{"compound": "ordered Cd0.2Hg0.8Se", "space_group": "I-4, no. 82", "method": "Stillinger-Weber (force field)", "shear modulus (Hill average) [GPa]": 20.95, "Young's modulus (Hill average) [GPa]": 55.41, "elastic constant C11 [GPa]": 76.51, "elastic constant C12 [GPa]": 38.11, "elastic constant C13 [GPa]": 41.33, "elastic constant C33 [GPa]": 73.31}
{"compound": "ZnGeN2", "space_group": "P63/mmc, no. 194", "method": "PET-OMat-S (machine-learned potential)", "lowest optical phonon at the zone centre (negative if imaginary) [cm⁻¹]": -113.7}
{"compound": "ordered SrZnInAl1.5Ga0.5", "space_group": "C2, no. 5", "method": "rev-vdW-DF2", "calculated band gap [eV]": 0.00}
{"compound": "ordered Mg0.75Hg0.25O", "space_group": "P-43m, no. 215", "method": "PBEsol", "remark": "doubtful", "mean electronic relative permittivity": 4.407, "long-wavelength refractive index (mean over directions)": 2.099}
{"compound": "ZnHg2SeTe2", "space_group": "Imm2, no. 44", "system": "-3.6% uniaxial strain along [100]", "method": "r2SCAN", "volume [Å³/atom]": 30.5}
{"compound": "ZnRh2Ti", "space_group": "Pmmm, no. 47", "method": "HSE06", "formation energy [eV/atom]": -0.97}
{"compound": "MgO2", "space_group": "Pa-3, no. 205", "system": "-1% biaxial strain in the (001) plane", "method": "LDA", "volume [Å³/atom]": 9.0}
{"compound": "AuV", "space_group": "P4/nmm, no. 129", "method": "MACE-MPA-0 (machine-learned potential)", "bulk modulus [GPa]": 147}
{"compound": "Sr2SnPbSi", "space_group": "Pm", "system": "+1.2% biaxial strain in the (010) plane", "method": "r2SCAN", "longest distance from Pb to its first shell of neighbours [Å]": 2.718, "strain normal to the (010) plane [%]": -0.503}
{"compound": "Nb3MoSi2Ge2", "space_group": "Pmm2", "method": "PBEsol", "remark": "doubtful", "resistivity at 300 K [μΩ cm]": 29.4}
{"compound": "VKCl6", "space_group": "R-3, no. 148", "system": "on the lattice of RbVCl6", "method": "r2SCAN", "remark": "doubtful", "mean electronic relative permittivity": 4.636, "long-wavelength refractive index (mean over directions)": 2.153}
{"compound": "Sn3FeRe2", "space_group": "Cmmm, no. 65", "method": "SevenNet-0 (machine-learned potential)", "remark": "without LO-TO splitting", "highest zone-center phonon [cm-1]": 208}